Ge(100)-2×1 with the dangling bond of every dimer atom saturated by one I, etch step (*Ge)2(*GeI)GeI + F2(g) → (*Ge)2GeIF + *GeIF (F2 breaking the Ge-Ge dimer bond), 1.28 nm² surface cell by r²SCAN+rVV10 -> length of the new Ge-F bond in the product (shorter of two) 1.86 Å, length of the new Ge-F bond in the product (longer of two) 1.86 Å